DFT results

Compound	System	Functional	Remark	Result
amorphous In-Ga oxide (In:Ga = 2:1)	O atom (bonded to 3 In and 1 Ga at 2.14 to 2.29 Å), defect-free, quenched sample 3	r²SCAN with semicore states	such values missed their lab check; a learned potential made the glass	electric quadrupole coupling constant C_Q of the O-17 nucleus 2.88 MHz
In-Ga-Zn oxide (amorphous, 1:4:1 metal atomic ratio)	O atom (bonded to 3 Ga at 1.90 to 1.95 Å), melt-quench model no. 7, without defects	LAK on r²SCAN geometries	such values missed their lab check; a learned potential made the glass	electric quadrupole coupling constant C_Q of the O-17 nucleus 5.86 MHz
amorphous InGaZnO4 of low density (5.53 g/cm³)	O atom (bonded to 1 In, 1 Ga and 2 Zn; 3.12 Å from the defect) at two interstitial H from a split H2 (charge 0; as one H on metal and a hydroxyl; the metals nearest to either H are Zn at 1.6 Å, Ga at 2.4 Å, Zn at 2.5 Å, Ga at 2.6 Å and Zn at 2.7 Å)	LAK on r²SCAN geometries	such values missed their lab check; a learned potential made the glass	electric quadrupole coupling constant C_Q of the O-17 nucleus -4.30 MHz
In-Ga-Zn oxide (amorphous, 2:1:3 metal atomic ratio)	O atom (bonded to 3 In at 2.05 to 2.08 Å), melt-quench model no. 5, without defects	r²SCAN with semicore states	such values missed their lab check; a learned potential made the glass	electric quadrupole coupling constant C_Q of the O-17 nucleus 5.75 MHz
amorphous gallium zinc oxide with an atomic Ga:Zn ratio of 1:5	O atom (bonded to 1 Ga and 3 Zn; 2.66 Å from the defect) at an O vacancy (charge +2; the missing O was bonded to 1 Ga and 3 Zn; nearest metals Ga at 2.0 Å, Zn at 2.1 Å, Zn at 2.6 Å, Zn at 2.7 Å and Ga at 3.2 Å)	LAK on r²SCAN geometries	such values missed their lab check; a learned potential made the glass	electric quadrupole coupling constant C_Q of the O-17 nucleus 2.82 MHz
amorphous indium gallium oxide with an atomic In:Ga ratio of 1:1	O atom (bonded to 1 In and 2 Ga; 3.78 Å from the defect) at interstitial H (charge -1; as H on metal; nearest metals In at 1.8 Å, In at 2.1 Å, Ga at 2.7 Å, In at 3.2 Å and Ga at 3.4 Å)	HSE06 on r²SCAN geometries	such values missed their lab check; a learned potential made the glass; usually not the lowest form at this charge; includes a lasting rearrangement of the glass	electric quadrupole coupling constant C_Q of the O-17 nucleus 5.65 MHz
In-Ga-Zn oxide (amorphous, 3:1:1 metal atomic ratio)	O atom (bonded to 3 In and 1 Zn; 3.77 Å from the defect) at an O vacancy (charge 0; the missing O was bonded to 3 In; nearest metals In at 1.7 Å, In at 1.9 Å, In at 2.0 Å, In at 3.6 Å and Zn at 3.7 Å)	HSE06 on r²SCAN geometries	such values missed their lab check; a learned potential made the glass	electric quadrupole coupling constant C_Q of the O-17 nucleus -2.05 MHz
amorphous gallium zinc oxide with an atomic Ga:Zn ratio of 1:1	O atom (bonded to 1 Ga and 3 Zn; 3.79 Å from the defect) at an O vacancy (charge 0; the missing O was bonded to 2 Ga and 1 Zn; nearest metals Ga at 1.4 Å, Zn at 1.8 Å, Ga at 2.0 Å, Zn at 3.1 Å and Zn at 3.2 Å)	LAK on r²SCAN geometries	such values missed their lab check; a learned potential made the glass	electric quadrupole coupling constant C_Q of the O-17 nucleus 1.81 MHz
amorphous gallium zinc oxide with an atomic Ga:Zn ratio of 1:2	O atom (bonded to 2 Ga and 1 Zn; 3.96 Å from the defect) at interstitial H (charge -1; as a hydroxyl; nearest metals Ga at 2.4 Å, Ga at 2.5 Å, Zn at 2.8 Å, Ga at 2.8 Å and Zn at 3.3 Å)	LAK on r²SCAN geometries	such values missed their lab check; a learned potential made the glass; it may ionize in a larger cell; metals trap two of the electrons, and in HSE06 such forms are almost never as stable as charge +1; includes a lasting rearrangement of the glass	electric quadrupole coupling constant C_Q of the O-17 nucleus 4.80 MHz
amorphous gallium zinc oxide with an atomic Ga:Zn ratio of 2:1	O atom (neighbours Ga at 1.86 Å (which has 4 O), Ga at 1.87 Å (4 O), Ga at 1.88 Å (4 O); 3.59 Å from the defect) at an O vacancy holding one H (charge +1; as H on metal; the missing O was bonded to 2 Ga and 1 Zn; nearest metals Zn at 1.7 Å, Ga at 1.8 Å, Ga at 3.1 Å, Ga at 3.3 Å and Ga at 3.3 Å)	LAK on r²SCAN geometries	such values missed their lab check; a learned potential made the glass	electric quadrupole coupling constant C_Q of the O-17 nucleus 5.27 MHz; η_Q 0.17
amorphous indium gallium oxide with an atomic In:Ga ratio of 1:5	O atom (bonded to 3 Ga; 3.54 Å from the defect) at an O vacancy (charge +2; the missing O was bonded to 1 In and 2 Ga; nearest metals Ga at 1.7 Å, Ga at 2.3 Å, In at 2.5 Å, Ga at 3.0 Å and Ga at 3.2 Å)	LAK on r²SCAN geometries	such values missed their lab check; a learned potential made the glass	electric quadrupole coupling constant C_Q of the O-17 nucleus 4.77 MHz
In-Ga-Zn oxide (amorphous, 3:2:1 metal atomic ratio)	O atom (bonded to 4 In; 2.83 Å from the defect) at an O vacancy holding one H (charge +1; as H on metal; the missing O was bonded to 3 In; nearest metals In at 2.0 Å, In at 2.5 Å, In at 3.2 Å, In at 3.3 Å and Ga at 3.5 Å)	HSE06 on r²SCAN geometries	such values missed their lab check; a learned potential made the glass	electric quadrupole coupling constant C_Q of the O-17 nucleus -3.03 MHz
amorphous indium zinc oxide with an atomic In:Zn ratio of 1:2	O atom (bonded to 1 In and 3 Zn; 3.25 Å from the defect) at an O vacancy (charge 0; the missing O was bonded to 2 In and 2 Zn; nearest metals In at 1.5 Å, Zn at 1.9 Å, Zn at 2.4 Å, In at 2.5 Å and Zn at 2.9 Å)	DFT-r2SCAN	such values missed their lab check; a learned potential made the glass; includes a lasting rearrangement of the glass	electric quadrupole coupling constant C_Q of the O-17 nucleus 3.05 MHz; η_Q 0.17
amorphous In-Ga oxide (In:Ga = 1:2)	O atom (bonded to 2 In and 1 Ga; 2.91 Å from the defect) at interstitial H (charge -1; as a hydroxyl; nearest metals Ga at 2.5 Å, Ga at 2.6 Å, In at 2.7 Å, In at 3.2 Å and Ga at 3.2 Å)	LAK on r²SCAN geometries	such values missed their lab check; a learned potential made the glass; metals trap two of the electrons, and in HSE06 such forms are almost never as stable as charge +1	electric quadrupole coupling constant C_Q of the O-17 nucleus 5.48 MHz
In-Ga-Zn oxide (amorphous, 1:1:4 metal atomic ratio)	O atom (bonded to 2 Ga and 1 Zn at 1.84 to 2.03 Å), melt-quench model no. 6, without defects	r²SCAN with semicore states	such values missed their lab check; a learned potential made the glass	electric quadrupole coupling constant C_Q of the O-17 nucleus 5.78 MHz
In-Ga-Zn oxide (amorphous, 1:3:6 metal atomic ratio)	O atom (bonded to 3 In and 1 Zn; 3.81 Å from the defect) at an O vacancy (charge +2; the missing O was bonded to 1 Ga and 3 Zn; nearest metals Zn at 2.0 Å, Zn at 2.1 Å, Zn at 2.1 Å, Ga at 2.5 Å and Zn at 3.2 Å)	LAK on r²SCAN geometries	such values missed their lab check; a learned potential made the glass	electric quadrupole coupling constant C_Q of the O-17 nucleus 3.30 MHz
amorphous indium zinc oxide with an atomic In:Zn ratio of 2:1	O atom (bonded to 4 In at 2.13 to 2.29 Å), melt-quench model no. 4, without defects	LAK on r²SCAN geometries	such values missed their lab check; a learned potential made the glass	electric quadrupole coupling constant C_Q of the O-17 nucleus -1.32 MHz
amorphous gallium zinc oxide with an atomic Ga:Zn ratio of 5:1	O atom (bonded to 2 Ga at 1.75 to 1.78 Å), melt-quench model no. 5, without defects	LAK on r²SCAN geometries	such values missed their lab check; a learned potential made the glass	electric quadrupole coupling constant C_Q of the O-17 nucleus 4.71 MHz
amorphous indium zinc oxide with an atomic In:Zn ratio of 5:1	O atom (bonded to 4 In; 3.11 Å from the defect) at interstitial H (charge +1; as a hydroxyl; nearest metals In at 2.6 Å, In at 2.6 Å, In at 2.6 Å, In at 2.8 Å and Zn at 2.8 Å)	HSE06 on r²SCAN geometries	such values missed their lab check; a learned potential made the glass; includes a lasting rearrangement of the glass	electric quadrupole coupling constant C_Q of the O-17 nucleus 2.95 MHz
amorphous indium zinc oxide with an atomic In:Zn ratio of 1:3	O atom (bonded to 3 In and 1 Zn; 3.65 Å from the defect) at an O vacancy holding one H (charge +1; as H on metal; the missing O was bonded to 1 In and 3 Zn; nearest metals In at 1.8 Å, Zn at 2.1 Å, Zn at 2.2 Å, Zn at 2.2 Å and In at 3.3 Å)	LAK on r²SCAN geometries	such values missed their lab check; a learned potential made the glass	electric quadrupole coupling constant C_Q of the O-17 nucleus -2.11 MHz
amorphous In-Zn oxide (In:Zn = 1:1)	O atom (bonded to 2 In and 1 Zn at 1.87 to 2.28 Å), defect-free, quenched sample 6	r²SCAN with semicore states	such values missed their lab check; a learned potential made the glass	electric quadrupole coupling constant C_Q of the O-17 nucleus 4.28 MHz
amorphous form of Ga₂O₃	O atom (bonded to 3 Ga at 1.85 to 1.89 Å) (the higher in coupling of 2 such), melt-quench model no. 8, without defects	r²SCAN with semicore states	such values missed their lab check; a learned potential made the glass	electric quadrupole coupling constant C_Q of the O-17 nucleus 6.41 MHz
amorphous indium zinc oxide with an atomic In:Zn ratio of 1:5	O atom (bonded to 1 In and 3 Zn; 3.50 Å from the defect) at an O vacancy holding one H (charge +1; as H on metal; the missing O was bonded to 1 In and 3 Zn; nearest metals Zn at 2.1 Å, Zn at 2.2 Å, Zn at 2.4 Å, In at 2.4 Å and Zn at 3.1 Å)	DFT-r2SCAN	such values missed their lab check; a learned potential made the glass	electric quadrupole coupling constant C_Q of the O-17 nucleus 2.16 MHz; η_Q 0.72